Computed values

Q: What does binary-encounter-Bethe (BEB) theory on Hartree-Fock orbitals with an ωB97M-V threshold give for gaseous SnI2 (name: tin diiodide) (remark: this method missed its lab check)?
A: The peak total electron-impact ionization cross section is 15.1 Å².

Q: What does binary-encounter-Bethe (BEB) theory on Hartree-Fock orbitals with an ωB97M-V threshold give for gaseous PF5 (name: phosphorus pentafluoride) (remark: this method missed its lab check; its ionization threshold is unsure)?
A: The peak total electron-impact ionization cross section is 6.78 Å².

Q: What does binary-encounter-Bethe (BEB) theory on Hartree-Fock orbitals with an ωB97M-V threshold give for gaseous Li(OH) (name: hydroxolithium) (remark: this method missed its lab check)?
A: The peak total electron-impact ionization cross section is 4.37 Å².

Q: What does binary-encounter-Bethe (BEB) theory on G0W0 levels//ωB97X-D3(BJ) give for gaseous MnO (name: manganese monoxide) (remark: not checked against measurements)?
A: The peak total electron-impact ionization cross section is 6.19 Å² and the electron energy at the peak of the ionization cross section is 89 eV.

Task: estimate the binary-encounter-Bethe (BEB) theory on G0W0 levels//ωB97X-D3(BJ) result for gaseous TaF4(OSiMe3) (name: tetrafluoro(trimethylsiloxo)tantalum) (remark: not checked against measurements).
Answer: peak total electron-impact ionization cross section 21.4 Å² and electron energy at the peak of the ionization cross section 92 eV

Task: estimate the binary-encounter-Bethe (BEB) theory on G0W0 levels//ωB97X-D3(BJ) result for gaseous TaCl4(OSiMe3) (name: tetrachloro(trimethylsiloxo)tantalum) (remark: not checked against measurements).
Answer: peak total electron-impact ionization cross section 32.0 Å² and electron energy at the peak of the ionization cross section 71 eV

Task: estimate the binary-encounter-Bethe (BEB) theory on G0W0 levels//ωB97X-D3(BJ) result for gaseous MoCp2F (name: bis(cyclopentadienyl)fluoromolybdenum) (remark: not checked against measurements).
Answer: peak total electron-impact ionization cross section 32.0 Å² and electron energy at the peak of the ionization cross section 73 eV

Task: estimate the binary-encounter-Bethe (BEB) theory on G0W0 levels//ωB97X-D3(BJ) result for gaseous N2H (name: diazenyl radical) (remark: this method missed its lab check).
Answer: peak total electron-impact ionization cross section 3.70 Å²

Q: What does binary-encounter-Bethe (BEB) theory on G0W0 levels//ωB97X-D3(BJ) give for gaseous AsEt3 (name: triethylarsine) (remark: this method missed its lab check)?
A: The peak total electron-impact ionization cross section is 23.0 Å².

Q: What does binary-encounter-Bethe (BEB) theory on Hartree-Fock orbitals with an ωB97M-V threshold give for gaseous B(O)H (name: hydridooxoboron) (remark: this method missed its lab check)?
A: The peak total electron-impact ionization cross section is 3.33 Å².

Task: estimate the binary-encounter-Bethe (BEB) theory on G0W0 levels//ωB97X-D3(BJ) result for gaseous PS (name: phosphorus monosulfide) (remark: this method missed its lab check).
Answer: peak total electron-impact ionization cross section 7.70 Å²

Task: estimate the binary-encounter-Bethe (BEB) theory on Hartree-Fock orbitals with an ωB97M-V threshold result for gaseous BH2(CO) (name: carbonyldihydridoboron) (remark: this method missed its lab check).
Answer: peak total electron-impact ionization cross section 5.15 Å²

Task: estimate the binary-encounter-Bethe (BEB) theory on G0W0 levels//ωB97X-D3(BJ) result for gaseous Ti(NCO)4 (name: tetrakis(isocyanato)titanium) (remark: not checked against measurements).
Answer: peak total electron-impact ionization cross section 21.3 Å² and electron energy at the peak of the ionization cross section 92 eV

Task: estimate the binary-encounter-Bethe (BEB) theory on Hartree-Fock orbitals with an ωB97M-V threshold result for gaseous Se(NEtMe)2 (name: bis(ethylmethylamido)selenium) (remark: this method missed its lab check).
Answer: peak total electron-impact ionization cross section 24.5 Å²

Q: What does binary-encounter-Bethe (BEB) theory on G0W0 levels//ωB97X-D3(BJ) give for gaseous LuF2 (name: lutetium difluoride) (remark: not checked against measurements)?
A: The peak total electron-impact ionization cross section is 6.88 Å² and the electron energy at the peak of the ionization cross section is 108 eV.

Q: What does binary-encounter-Bethe (BEB) theory on G0W0 levels//ωB97X-D3(BJ) give for gaseous GaH(OMe)2 (name: hydridodimethoxogallium) (remark: this method missed its lab check)?
A: The peak total electron-impact ionization cross section is 13.0 Å².